Simulation summary

With r²SCAN+rVV10, we obtain for wurtzite zinc sulphide(21-30) surface (P6₃mc) a surface energy σ of 0.65 J m⁻².
Calculations on Ti₃Al₂Si₂O₁₃(2-1-11) surface (P31m) with r2SCAN meta-GGA (remark: may be polar) yield a surface energy σ of 1.40 J m⁻².
Calculations on the (103) surface of Th3RuAsO5 (P4/nmm) with r2SCAN meta-GGA yield a surface energy σ of 1.11 J m⁻².
With r2SCAN meta-GGA, we obtain for CdCuAgSiSe₄(001) surface (I-4) (remark: may be polar) a surface energy σ of 0.96 J m⁻².
With r2SCAN meta-GGA, we obtain for ordered Hf₀.₅Zr₀.₅Os(211) surface (Fm-3m) a surface energy σ of 2.91 J m⁻².
With r²SCAN+rVV10, we obtain for the (10-1) surface of KMoOCl5 (C2/m) a surface energy σ of 0.11 J m⁻².
Calculations on pyrite-type stannic oxide(201) surface (Pa-3) with r²SCAN+rVV10 yield a surface energy σ of 1.75 J m⁻².
Calculations on the (103) surface of Ba2YO4 (I4/mmm) with r2SCAN meta-GGA yield a surface energy σ of 0.39 J m⁻².
Calculations on AgPdLi₂(111) surface (Fm-3m) with r2SCAN meta-GGA yield a surface energy σ of 0.94 J m⁻².
Calculations on Cu₃Ni₅Mn₂Gd₂(221) surface (Cmcm) with r2SCAN meta-GGA yield a surface energy σ of 1.83 J m⁻².
With r2SCAN meta-GGA, we obtain for Pb₃Lu(331) surface (Pm-3m) a surface energy σ of 0.43 J m⁻².
With DFT (PBEsol), we obtain for the (101) surface of Cu5CdSn2Te4Se4 (P-42m) a surface energy σ of 0.42 J m⁻².